Computed values

LAK on r2SCAN geometries predicts that an O atom (bonded to 1 In and 3 Zn at 1.95 to 2.27 Å) (the lower in coupling of 2 such) in In-Zn-O in the amorphous phase (In:Zn at. ratio 1:2) (non-defective cell, melt-quench realization 2) (remark: such values missed their lab check; a learned potential made the glass) has a quadrupole coupling C_Q of ¹⁷O of -2.22 MHz.